First-principles data

diamond-cubic germanium (Fd-3m), Re substitutional (ReGe), expt. lattice, Q = -1 by r2SCAN => average partial charge from Bader analysis of 4 germanium atoms 2.4 Å away from the defect center 0.03 e, average partial charge from Bader analysis of 12 germanium atoms 4.0 Å away from the defect center -0.01 e
rhenium (P63/mmc), Ge_Re at the (0001) I2 stacking fault by r2SCAN => Q_Bader(Ge), site nearest the fault plane -0.08 e, nearest-neighbor distance of Ge on the site nearest the fault plane 2.783 Å, Bader charge on Ge in the bulk-like region far from the fault -0.15 e, shortest interatomic distance to Ge at a site far from the fault 2.759 Å, relaxation volume far from the fault -0.1 Å³
α-cristobalite SiO2(101) slab with single (Q3) silanols at a coverage of 4.9 nm⁻², Ge atom (bonded to 2 H, and to O of the surface) of intact adsorbed GeH2, surface coverage 0.61 nm⁻² by r²SCAN on r²SCAN+rVV10 geometries (remark: at best metastable, as a reacted form is lower) => ground-state partial charge on Ge from Bader analysis 0.75 e, Bader atomic charge q(Ge) in the core-hole final state, hole charge counted 1.08 e, Bader electrons gained by the adsorbate upon core-hole creation (overestimates the charge transfer) 0.25
H-terminated Si0.5Ge0.5(100)-(2×1) (one H per dimer atom), surface Ge atom (bonded to H, Si and Ge, and to In of the adsorbate; 0.2 Å above the adsorbate-free surface's top heavy atom; one of 2 alike) beside reacted InMe3 (split into CH3In (on Ge) and 2 × CH3 (on Si)), surface coverage 0.82 nm⁻² by r²SCAN on r²SCAN+rVV10 geometries (remark: one random arrangement of the alloy; other products may be lower) => ground-state partial charge on Ge from Bader analysis 0.01 e, Bader atomic charge q(Ge) in the core-hole final state, hole charge counted -0.33 e
β-Ga2O3 (C2/m), Ge on Ga's site next to a vacancy of Ga, charge -2, on the Ga site with 4 O at 1.84 to 1.87 Å, atom: Ge with 6 O at 1.85 to 1.94 Å, part of the defect by r2SCAN => ground-state q_Bader(Ge) 2.51 e
rutile GeO2 (P42/mnm), Sb on Ge's site, charge +1, atom: Ge with 6 O at 1.85 to 1.91 Å, 2.9 Å from the defect by r2SCAN => ground-state q_Bader(Ge) 2.59 e, Ge Bader charge variation ΔQ with respect to the perfect lattice 0.01 e
germanium interstitial in amorphous SiO2, charge state q = 0, lowest-energy site per supercell, averaged over supercells by r2SCAN (remark: a learned potential made the glass) => Ge Bader charge 0.88 e, total spin magnetic moment 0 Bohr magnetons
titanium disilicide (Fddd), Ge diffusion via vacancies, substituting for Si, as a complex with a vacant Si site, axes ordered a < b < c by r2SCAN => net Bader charge of the Ge atom in the transition state -0.65 e, Ge magnetic moment at the saddle point 0.0 Bohr magnetons, V_rel (saddle point) 5.7 Å³, minimum Ge-Si distance at the transition state 2.56 Å, minimum Ge-Ti distance at the transition state 2.56 Å